Calculations on AlO3Si (P-31m, no. 162) with r2SCAN yield an a-axis lattice thermal conductivity at room temperature (r2SCAN, phonon BTE) of 93.58 W/mK, a b-axis κl at room temperature obtained by solving the BTE with the r²SCAN functional of 93.58 W/mK, a phonon thermal conductivity along the c axis at room temperature from r2SCAN Boltzmann transport calculations of 43.12 W/mK, a κ-weighted median phonon MFP (r2SCAN, BTE, 300 K) of 233.6 nm, a Tr(κL)/3 of the isotopically pure material at room temperature (BTE, r2SCAN functional) of 77.15 W/mK and a proportion of heat-carrying phonon scattering due to four-phonon interactions in an r2SCAN BTE calculation at room temperature of 2.0 %.
Calculations on Ag2GeHgTe4 (I-4, no. 82) with r2SCAN (remark: without scattering by electrons) yield an a-axis lattice thermal conductivity at room temperature (r2SCAN, phonon BTE) of 0.60 W/mK, a b-axis κl at room temperature obtained by solving the BTE with the r²SCAN functional of 0.60 W/mK, a phonon thermal conductivity along the c axis at room temperature from r2SCAN Boltzmann transport calculations of 0.51 W/mK, a Tr(κL)/3 of the isotopically pure material at room temperature (BTE, r2SCAN functional) of 0.58 W/mK and a lattice thermal conductivity along the most conductive direction at room temperature (BTE, r2SCAN) of 0.60 W/mK.
With r2SCAN, we obtain for AsGaSZn (R3m, no. 160) an a-axis lattice thermal conductivity at room temperature (r2SCAN, phonon BTE) of 20.41 W/mK, a b-axis κl at room temperature obtained by solving the BTE with the r²SCAN functional of 20.41 W/mK, a phonon thermal conductivity along the c axis at room temperature from r2SCAN Boltzmann transport calculations of 19.94 W/mK, a κ-weighted median phonon MFP (r2SCAN, BTE, 300 K) of 196.8 nm, a Tr(κL)/3 of the isotopically pure material at room temperature (BTE, r2SCAN functional) of 20.83 W/mK and a proportion of heat-carrying phonon scattering due to four-phonon interactions in an r2SCAN BTE calculation at room temperature of 9.7 %.
Calculations on RbCu2TaTe4 (Ama2) with r2SCAN yield an a-axis lattice thermal conductivity at room temperature (r2SCAN, phonon BTE) of 0.28 W/mK, a b-axis κl at room temperature obtained by solving the BTE with the r²SCAN functional of 0.16 W/mK, a phonon thermal conductivity along the c axis at room temperature from r2SCAN Boltzmann transport calculations of 0.48 W/mK, a κ-weighted median phonon MFP (r2SCAN, BTE, 300 K) of 5.8 nm, a Tr(κL)/3 of the isotopically pure material at room temperature (BTE, r2SCAN functional) of 0.31 W/mK and a proportion of heat-carrying phonon scattering due to four-phonon interactions in an r2SCAN BTE calculation at room temperature of 29.7 %.
Calculations on Be4CdTe5 (I-4m2, no. 119) with r2SCAN+rVV10 yield an a-axis lattice thermal conductivity at room temperature (r2SCAN, phonon BTE) of 13.61 W/mK, a b-axis κl at room temperature obtained by solving the BTE with the r²SCAN functional of 13.61 W/mK, a phonon thermal conductivity along the c axis at room temperature from r2SCAN Boltzmann transport calculations of 5.11 W/mK, a κ-weighted median phonon MFP (r2SCAN, BTE, 300 K) of 52.3 nm, a Tr(κL)/3 of the isotopically pure material at room temperature (BTE, r2SCAN functional) of 11.81 W/mK and a proportion of heat-carrying phonon scattering due to four-phonon interactions in an r2SCAN BTE calculation at room temperature of 11.4 %.
Calculations on LaMgO6SrTa (Pc, no. 7) with r2SCAN yield an a-axis lattice thermal conductivity at room temperature (r2SCAN, phonon BTE) of 3.70 W/mK, a b-axis κl at room temperature obtained by solving the BTE with the r²SCAN functional of 3.15 W/mK, a phonon thermal conductivity along the c axis at room temperature from r2SCAN Boltzmann transport calculations of 3.58 W/mK, a κ-weighted median phonon MFP (r2SCAN, BTE, 300 K) of 67.2 nm, a Tr(κL)/3 of the isotopically pure material at room temperature (BTE, r2SCAN functional) of 3.51 W/mK and a proportion of heat-carrying phonon scattering due to four-phonon interactions in an r2SCAN BTE calculation at room temperature of 5.8 %.
Calculations on barium zinc tungstate (Ba2ZnWO6) (Fm-3m, no. 225) with r2SCAN yield an a-axis lattice thermal conductivity at room temperature (r2SCAN, phonon BTE) of 4.54 W/mK, a b-axis κl at room temperature obtained by solving the BTE with the r²SCAN functional of 4.54 W/mK, a phonon thermal conductivity along the c axis at room temperature from r2SCAN Boltzmann transport calculations of 4.54 W/mK, a κ-weighted median phonon MFP (r2SCAN, BTE, 300 K) of 10.5 nm, a Tr(κL)/3 of the isotopically pure material at room temperature (BTE, r2SCAN functional) of 4.57 W/mK and a proportion of heat-carrying phonon scattering due to four-phonon interactions in an r2SCAN BTE calculation at room temperature of 11.0 %.
With r2SCAN+rVV10, we obtain for chalcopyrite GeSb2Zn an a-axis lattice thermal conductivity at room temperature (r2SCAN, phonon BTE) of 16.99 W/mK, a b-axis κl at room temperature obtained by solving the BTE with the r²SCAN functional of 16.99 W/mK, a phonon thermal conductivity along the c axis at room temperature from r2SCAN Boltzmann transport calculations of 16.29 W/mK, a κ-weighted median phonon MFP (r2SCAN, BTE, 300 K) of 242.6 nm, a Tr(κL)/3 of the isotopically pure material at room temperature (BTE, r2SCAN functional) of 17.18 W/mK and a proportion of heat-carrying phonon scattering due to four-phonon interactions in an r2SCAN BTE calculation at room temperature of 14.2 %.